Bi₂Sb₂Se₃TeS₂, two-dimensional crystal by HSE06@PBE (remark: doubtful) -> ionization potential 5.9 eV
SnSiSSe3, sheet, +2.4% biaxial strain in its plane by HSE06 (remark: doubtful) -> electron affinity 5.6 eV
Cd₂WMoO₈ (No. 3), -1.2% uniaxial deformation along [001] by PBE+rVV10L -> calculated band gap 2.5 eV
CoNi₄Si₁₀ (No. 166), -1% uniaxial deformation along [0001] by PBE -> lattice constant a 3.841 Å, lattice constant c 46.44 Å, density 4.824 g/cm³, mean distance to the nearest neighbour 2.321 Å, shortest distance from Ni to its first shell of neighbours 2.321 Å, longest distance from Ni to its first shell of neighbours 2.377 Å
thortveitite-type In2Ge2O7 (C2/m), at 10 GPa by HSE06@PBE -> calculated band gap 3.9 eV [measured: In2Ge2O7 (C2/m) at ambient pressure: band gap = 4.43 eV]
Si2As2O (Cmc21) by PBEsol -> density 3.740 g/cm³, mean distance to the nearest neighbour 1.943 Å, lattice constant a 10.39 Å, lattice constant b 6.307 Å, lattice constant c 6.017 Å, mean distance from the As site to its 3 nearest neighbours 2.373 Å
SnPbSi2Ge4 (Fmm2) by PBEsol -> lattice constant a 8.262 Å, lattice constant b 8.317 Å, lattice constant c 11.84 Å, density 5.493 g/cm³, mean distance to the nearest neighbour 2.503 Å, shortest distance from Pb to its first shell of neighbours 2.632 Å
TiCoGe (P-62m), -0.8% biaxial strain in the (0001) plane by PBEsol -> net magnetic moment 0.0 μB per atom